Crystal, Space group, Case, Theory, Shortest Ti–Al bond length at peak stress among bonds present in the unstrained crystal [Å], Length of the longest original Ti–Al bond at the stress maximum [Å], Minimum Al–Al distance at maximum stress among atoms that are neighbors in the unstrained crystal [Å], Maximum Al-Al distance at maximum stress among pairs that are neighbors at zero strain [Å]
tetragonal titanium trialuminide, "I4/mmm, No. 139", "D0₂₂, (010)[100] shear, other stress components relaxed", r²SCAN, 2.53, 3.16, 2.53, 3.16